{"formula": "Sb(SO₄)(OH)·H₂O", "sg": "#14", "xc": "r2SCAN+rVV10", "quadrupole coupling size (S) [MHz]": 6.17, "highest NQR line (S) [MHz]": 3.23}
{"formula": "CaNi4Zn", "sg": "P-6m2", "xc": "DFT-r2SCAN", "quadrupole coupling size (Zn) [MHz]": 24.2, "highest NQR line (Zn) [MHz]": 7.26}
{"formula": "Co1 Ga5 Zr3", "sg": "#189", "xc": "DFT-r2SCAN", "quadrupole coupling size (Co) [MHz]": 15.1, "highest NQR line (Co) [MHz]": 3.23}
{"formula": "Gd2MgGe2", "sg": "P4/mbm", "xc": "DFT-r2SCAN", "quadrupole coupling size (Mg) [MHz]": 1.25, "highest NQR line (Mg) [MHz]": 0.374, "field gradient Vzz (Ge) [×10²¹ V/m²]": 9.67, "field gradient's asymmetry (Ge)": 0.96, "quadrupole coupling size (Ge) [MHz]": 45.8, "highest NQR line (Ge) [MHz]": 7.03}
{"formula": "F6 Na2 Rb1 Sb1", "sg": "#146", "xc": "DFT-r2SCAN", "quadrupole coupling size (Sb) [MHz]": 315, "highest NQR line (Sb) [MHz]": 94.5}
{"formula": "LaCrTaO6", "sg": "P-31c", "xc": "r2SCAN+U", "quadrupole coupling size (Cr) [MHz]": 36.1, "highest NQR line (Cr) [MHz]": 18.1, "field gradient Vzz (Ta) [×10²¹ V/m²]": 9.75, "field gradient's asymmetry (Ta)": 0.00, "quadrupole coupling size (Ta) [MHz]": 747, "highest NQR line (Ta) [MHz]": 160}
{"formula": "Bi1 Ga1 O3", "sg": "#148", "xc": "r2SCAN+rVV10", "quadrupole coupling size (Ga) [MHz]": 4.80, "highest NQR line (Ga) [MHz]": 2.40, "field gradient Vzz (O) [×10²¹ V/m²]": 7.50, "field gradient's asymmetry (O)": 0.86, "quadrupole coupling size (O) [MHz]": 4.64, "highest NQR line (O) [MHz]": 1.26}
{"formula": "C14H14ClN3O", "sg": "P-1", "xc": "r2SCAN+rVV10", "quadrupole coupling size (Cl) [MHz]": 8.07, "highest NQR line (Cl) [MHz]": 4.34}